Calculated properties

## Hg2S (Pnma)
r²SCAN+rVV10 results
ρ_calc: 9.41 g/cm^3
decomposition energy (negative if stable): 79 meV per atom
atomisation energy per atom: 1.60 eV per atom

## Fe₂CaAs₂ (I4/mmm)
r²SCAN+rVV10 results
ρ_calc: 5.49 g/cm^3
atomisation energy per atom: 4.22 eV per atom
DOS at EF: 0.12 per eV per atom

## Ra3As2S8 (P21/c)
r²SCAN+rVV10 results
ρ_calc: 4.93 g/cm^3
decomposition energy (negative if stable): -40 meV per atom
atomisation energy per atom: 4.05 eV per atom

## CaCO₃ (Pnma)
r²SCAN results
ρ_calc: 2.68 g/cm^3
atomisation energy per atom: 6.06 eV per atom
experiment: density 2.93 g/cm³ (aragonite, mineral specific gravity); CaCO3 (R-3c): cohesive energy 2850 kJ/mol (standard enthalpy of atomisation)